First-principles data

HfPt2S3Se3 [P3m1], neutral antisite S on the Pt sublattice (SPt) (next to 6 S), 36-atom supercell, elemental reference states / rev-vdW-DF2 (remark: doubtful: it includes the strain energy of another functional's geometry) / formation energy E_f 2.3 eV
CaZrP(001) slab [P4/nmm], 7.7 Å thin film / rVV10 (remark: doubtful: it includes the strain energy of another functional's geometry) / E_surf 0.6 J/m²